Computed values

r2SCAN on HSE06 geometries predicts that Sc on Si's site next to vanadium (V, which isn't a vacancy) on Si's site in 4H-SiC (space group P63mc) (4H polytype, charge -1, spin 1/2, on the quasi-cubic site of Si and the quasi-cubic site of Si, about C1 symmetry, nucleus: V with 4 C at 1.88 to 2.00 Å, part of the defect and with the most spin) (remark: not checked against measurements) has a quadrupole coupling constant e²qQ/h for ⁵¹V of -3.82 MHz.